Computed values

At the r2SCAN+U level, NiRbO2 (No. 122) shows a volumetric mass density of 4.56 g/cm³ and an energy above the convex hull of competing phases of 58 meV atom⁻¹.
Experimentally, ZrSe2 (P-3m1) has a density of 5.47 g/cm³. At the optB86b-vdW level, ZrSe2 (No. 186) shows a volumetric mass density of 5.39 g/cm³ and an energy above the convex hull of competing phases of 7 meV atom⁻¹.
At the r2SCAN level, perovskite-type NbRbO3 (No. 38) shows a volumetric mass density of 5.45 g/cm³ and an atomisation energy per atom of 5.84 eV atom⁻¹.
According to r2SCAN, CaY4Ge4Te (Pmmn) has a volumetric mass density of 5.52 g/cm³, an energy above the convex hull of competing phases of 64 meV atom⁻¹, an atomisation energy per atom of 4.74 eV atom⁻¹ and a DOS at EF of 0.39 per eV per atom.
At the r2SCAN level, InAuO2 (No. 63) shows a volumetric mass density of 9.66 g/cm³ and an atomisation energy per atom of 4.04 eV atom⁻¹.
According to r2SCAN, La3GeC (No. 62) has a volumetric mass density of 6.49 g/cm³, an energy above the convex hull of competing phases of 49 meV atom⁻¹, an atomisation energy per atom of 5.20 eV atom⁻¹ and a DOS at EF of 0.57 per eV per atom.
At the r2SCAN+D4 level, ErCl2 (R3m) shows a volumetric mass density of 5.28 g/cm³ and an energy above the convex hull of competing phases of 48 meV atom⁻¹.
According to r2SCAN, KWO3F (P321) has a volumetric mass density of 5.18 g/cm³ and an atomisation energy per atom of 5.59 eV atom⁻¹.